Simulation summary

one-shot HSE06 on r²SCAN+rVV10 orbitals and geometries gives a free-standing (111) film of 5 cation layers cut from cubic (fluorite, Fm-3m) CeO2 (with 3 H2O taken up on each face per 51 Å² cell) (remark: not checked against measurements) an energy relative to the bulk cubic (fluorite, Fm-3m) phase and free H2O at 0 K of 77.2 meV per cation.